Task: estimate the PBEsol ΔSCF on r2SCAN+rVV10 geometries result for a surface Hf atom (bonded to 6 O, and to S of the adsorbate; 1.8 Å below the adsorbate-free surface's top heavy atom) beside intact adsorbed PhSH on hydroxyl-covered monoclinic HfO2(-111) with OH densities of 2.3 nm⁻² (terminal) and 2.3 nm⁻² (bridging) (θ = 0.76 nm⁻²) (remark: its lab check passed, but had no case like this; less sure for a transition metal in a compound).
Answer: binding energy offset of the hafnium 4f7/2 photoemission peak from the substrate's own peak 0.04 eV